crystal  symmetry  case  theory  remark  result
(110)-oriented MoNW surface  Imma  7.5 Å film  GGA-PBE  -  mean distance to the nearest neighbour 2.032 Å; distance between the film's outermost nuclei 6.434 Å; shortest distance between two atoms 1.907 Å
(110)-oriented B2 RuSc surface  -  13.6 Å film  GGA-PBE  -  mean distance to the nearest neighbour 2.750 Å; distance between the film's outermost nuclei 11.31 Å; shortest distance between two atoms 2.730 Å
(11$\bar{2}$0)-oriented MoNb$_{3}$W$_{2}$ surface  P3m1  4.6 Å film  GGA-PBE  -  mean distance to the nearest neighbour 2.608 Å; distance between the film's outermost nuclei 2.343 Å; shortest distance between two atoms 2.550 Å
Zr2CS MAX phase  P63/mmc  (11-20) surface, 5.1 Å film  GGA-PBE  -  mean distance to the nearest neighbour 2.332 Å; distance between the film's outermost nuclei 3.920 Å; shortest distance between two atoms 2.200 Å
(010)-oriented AsB$_{2}$N surface  C2/m  5.3 Å film  GGA-PBEsol  -  mean distance to the nearest neighbour 1.570 Å; distance between the film's outermost nuclei 4.419 Å; shortest distance between two atoms 1.360 Å
germanium diiodide  R$\bar{3}$m  two-dimensional structure, 2 layers  rev-vdW-DF2  -  mean distance to the nearest neighbour 3.018 Å; height between the outermost atoms 10.46 Å; mean spacing of the layers 6.923 Å
(10$\bar{1}$0)-oriented CoCuSn$_{2}$ surface  P$\bar{3}$m1  10.3 Å film  GGA-PBEsol  -  mean distance to the nearest neighbour 2.519 Å; distance between the film's outermost nuclei 8.876 Å; shortest distance between two atoms 2.496 Å
(100)-oriented AsFeSn surface  Pmn2$_{1}$  7.5 Å film  GGA-PBEsol  doubtful  mean distance to the nearest neighbour 2.290 Å; distance between the film's outermost nuclei 6.162 Å; shortest distance between two atoms 2.154 Å